| Compound | Symmetry | System | Functional | Remark | Result |
|---|---|---|---|---|---|
| Mg2Pd3Sn3 | P63/mcm | - | PBEsol | - | near-Fermi-level density of states (DOS, window half-width ≈ 0.4 eV) 0.334 states/eV per atom |
| Heusler ZrNi2In | Fm-3m | (110) surface, 4.4 Å film | PBEsol | - | work function φ 4.0 eV |
| Co1 Cu1 Ni1 | P4mm | - | HSE06 | doubtful: it includes the strain energy of another functional's geometry | formation energy 0.0 eV/atom |
| Ga1 Pd1 Sr1 | P-62m | - | HSE06 | - | formation energy -0.7 eV/atom |
| Ge1 Hf1 Rh1 | P31m | Ga at the Ge position (next to 3 Hf and 6 Rh), on 1 of 9 sublattice sites | AM05 | - | near-Fermi-level density of states (DOS, window half-width ≈ 0.4 eV) 0.585 states/eV per atom |
| Ca5 S8 Y3 | R-3m | neutral Y vacancy, 32-atom cell, chemical potentials of the pure elements | MACE-MPA-0 (machine-learned potential) | - | ΔEf 1.4 eV |
| Ni4 Pd1 Pt3(110) surface | P4mm | t_film = 3.8 Å | HSE06 | doubtful: the cells may be in different spin or electronic states, so their differences needn't come from the stated change | near-Fermi-level density of states (DOS, window half-width ≈ 0.2 eV) 0.364 states/eV per atom; spin polarization ratio near the Fermi energy -14.68 %; maximum local spin moment 1.423 μ_B |
| Al1 As3 Ga2(10-10) surface | P31m | t_film = 18.0 Å | PBEsol | - | E_surf 0.7 J m-2 |
| Ag2 Al1 Co3(100) surface | C2/m | t_film = 12.2 Å | SOGGA | doubtful: it includes the strain energy of another functional's geometry | E_surf 2.0 J m-2 |
| Mn5FePt2Ni8 | P-1 | - | HSE06 | - | near-Fermi-level density of states (DOS, window half-width ≈ 0.4 eV) 0.327 states/eV per atom; spin polarization ratio near the Fermi energy -35.91 %; maximum local spin moment 3.945 μ_B |
| M-GdTaO4 | - | Al at the Ta position, on 1 of 4 sublattice sites | PBEsol | - | energy of substitution 5.5 eV |
| Mg6 O8 Si1 | Fm-3m | Au at the Mg position, on 1 of 12 sublattice sites | PBE0 | doubtful: the run may have ended in a false, metastable or unconverged electronic or spin state | calculated widest DOS gap near the Fermi level EF 2.142 eV; calculated gap between the highest occupied and lowest unoccupied levels 0.000 eV; net spin magnetisation per cell 0.000 μ_B; maximum local spin moment 0.000 μ_B |
| HfNbMn2 | P4/mmm | - | PBEsol | - | lowest q = 0 optical phonon frequency ν_opt (minus sign if imaginary) 100.1 cm^-1 |
| Sb3 Te1 Y4 | Cmmm | - | PBEsol | - | volume per atom 29 Å3/atom |
| Cd1 Cu2 Se3 Sn1 Te1 | Cm | Ni at the Cu position, with 12.5% nickel | r²SCAN+rVV10 | doubtful: the moment doesn't fit the electron count, so bands are partly filled on this k-mesh | net spin magnetisation per cell 1.166 μ_B; maximum local spin moment 0.938 μ_B |
| Ca2 O8 Ru3(110) surface | C2/m | t_film = 14.9 Å | r2SCAN | doubtful | spin polarization ratio near the Fermi energy -67.34 % |
| N4 Nb3 V1(11-20) surface | P3m1 | t_film = 4.7 Å | HSE06 | - | calculated band gap 0.4 eV |
| Bi1 O12 Sc6 | R-3 | - | MACE-MPA-0 (machine-learned potential) | without LO-TO splitting | ω_max(Γ) 642 cm^-1 |
| Hf1 Sb2 | P4/nmm | Ta at the Hf position, on 1 of 8 sublattice sites | HSE12s | - | near-Fermi-level density of states (DOS, window half-width ≈ 0.4 eV) 0.282 states/eV per atom |
| Se3 Te1 Zn4 | Pmm2 | Sb at the Te position, on 1 of 4 sublattice sites | LDA | - | calculated widest DOS gap near the Fermi level EF 0.702 eV; calculated gap between the highest occupied and lowest unoccupied levels 0.000 eV |
| Mo2 Rh1 Ti2(110) surface | I4/mmm | t_film = 4.4 Å | HSE06 | - | near-Fermi-level density of states (DOS, window half-width ≈ 0.2 eV) 0.862 states/eV per atom |
| Ga1 Sb1 | - | (100)-oriented slab, t ≈ 14 Å, outermost Sb atoms replaced with Bi | vdW-DF-C09 | - | work function φ 4.2 eV |
| F6 Mg1 Ra2(100) surface | I4/mmm | t_film = 6.1 Å | HSE12 | - | calculated Eg (direct) 7.979 eV |
| As4 Co1 P4 Rh3 | P1 | - | optPBE-vdW | doubtful | electron effective mass m* 1.04 m_e |